DFT results

Task: estimate the DFT-PBE result for a (101̄0)-oriented surface of NiAs-type CrSb (space group P6₃/mmc) (10.4 Å thick film).
Answer: net magnetic moment 1.47 μB/atom

Task: estimate the WC result for a Hg substitutional on Cu (HgCu) in chalcopyrite CuGaSe₂ (1 out of 8) (remark: doubtful: it includes the strain energy of another functional's geometry).
Answer: substitution energy 1.22 eV

Q: What does DFT-PBEsol give for a (100)-oriented surface of chalcostibite CuSbS₂ (space group Pnma) (12.0 Å thick film)?
A: The ionization energy is 5.10 eV.
In experiments on CuSbS2 (Pnma), the ionisation energy is 4.98 eV (surface cleaned in vacuo, no thermal treatment, Sb- and S-rich surface, XPS).

Task: estimate the PBE0@PBE result for a nanosheet of Hf₃ZrSeS₇.
Answer: electron affinity 4.37 eV

Q: What does DFT-PBEsol give for Sb₂Ga₂YN₅ (space group I4̄m2)?
A: The density of states within about 0.4 eV of the Fermi level is 0.315 states/eV per atom.

Task: estimate the DFT-PBEsol result for a (010)-oriented surface of TiNiGe₂ (space group Pmn2₁) (11.5 Å thick film).
Answer: surface energy 1.31 J/m2

Q: What does DFT-PBEsol give for a neutral Zr vacancy (VZr) (4-fold site) in Zr₃GeO₈ (space group I4̄2m) (24-atom supercell, elemental reference states)?
A: The formation energy is 16.81 eV.

Task: estimate the DFT-PBEsol result for a B substitutional on Si (BSi) (next to 1 Ge and 3 Si) in ordered Ge₀.₂₅Si₀.₇₅ (space group P6̄m2) (1 out of 24).
Answer: substitution energy 0.78 eV

Q: What does MS2 give for a neutral N vacancy (VN) (site 2 of 2) in β-Ge₃N₄ (space group P6₃/m) (periodic cell with 28 atoms) (remark: doubtful: the moment doesn't fit the electron count, so bands are partly filled on this k-mesh)?
A: The net spin moment of the cell is 0.555 μB and the largest spin moment on one atom is 0.066 μB.

Task: estimate the DFT (LDA) result for a (112̄0)-oriented surface of CuPt-ordered InP₀.₅As₀.₅ (4.2 Å thick film).
Answer: electron affinity 3.70 eV

Task: estimate the DFT-PBEsol result for a thin film exposing the (010) face of TaMo (~14 Å slab cut parallel to the {110} planes of the cubic parent structure).
Answer: work function 4.74 eV

Task: estimate the MACE-MPA-0 (machine-learned potential) result for a neutral Ni vacancy (VNi) in W₂Ni₃Si (space group P6₃/mmc) (36-atom supercell, elemental reference states).
Answer: formation energy 1.41 eV

Q: What does DFT-PBE give for a (110)-oriented surface of chalcopyrite AgGaS₂ (space group I4̄2d) (4.0 Å thick film) (remark: doubtful: it includes the strain energy of another functional's geometry)?
A: The surface energy is 0.26 J/m2.

Task: estimate the rev-vdW-DF2 result for a Nb substitutional on Ta (NbTa) (site 1 of 2) in HfTa₂ZrSi₄ (space group Pmm2) (+2% biaxial strain in the (001) plane ({10-10} of the parent hexagonal lattice), 12.5% Nb doping).
Answer: density of states within about 0.4 eV of the Fermi level 0.467 states/eV per atom

Task: estimate the DFT (LDA) result for a nanosheet of ordered InSe₀.₅S₀.₅ (space group R3m) (3-layer) (remark: doubtful).
Answer: electron affinity 4.98 eV

Task: estimate the PET-OMat-S (machine-learned potential) result for N substituting for C (next to 6 Ti) in NbTi3C4 (space group R-3m) (1 in 16).
Answer: substitution energy -2.02 eV

Q: What does PET-MAD-S 1.6 (machine-learned potential) give for a (100)-oriented surface of CdZn₄STe₄ (space group Imm2) (4.3 Å thick film)?
A: The surface energy is 0.29 J/m2.

Q: What does LAK give for HfTiV4H8 (space group I-4)?
A: The density of states within about 0.4 eV of the Fermi level is 0.441 states/eV per atom.

Q: What does DFT-PBE give for a (110)-oriented surface of chalcopyrite LiInTe₂ (4.6 Å thick film)?
A: The electron affinity is 3.88 eV.

Task: estimate the r2SCAN+rVV10 result for a (010)-oriented surface of Zr₂NbCN₂ (space group Imm2) (9.1 Å thick film).
Answer: work function 2.69 eV

Task: estimate the DFT-PBEsol result for a Ti substitutional on Al (TiAl) (site 3 of 3) in ordered Al₀.₅Ga₀.₅N (space group P3m1) (8.33% Ti substitution) (remark: doubtful: the moment doesn't fit the electron count, so bands are partly filled on this k-mesh).
Answer: computed widest gap near the Fermi level 2.614 eV and computed gap between filled and empty levels 0.000 eV

Q: What does DFT-PBE give for a (112̄0)-oriented surface of ZrSiC₂ (space group R3m) (9.9 Å thick film)?
A: The surface energy is 1.17 J/m2.

Q: What does DFT-PBE give for Al₃InGaAs₅ (space group Pm) (remark: doubtful: it includes the strain energy of another functional's geometry)?
A: The energy of mixing from In4GaAs5 and Al4GaAs5 in the R3m structure is 7.856 meV/atom.

Q: What does PBE+D3 give for ordered Ga₀.₆Al₀.₄As (space group Cm)?
A: The computed band gap is 1.13 eV.
As measured, Ga0.6Al0.4As (alloy, F-43m) has a band gap of 1.92 eV (film, 296 K, band-edge photoluminescence peak energy, composition by AES).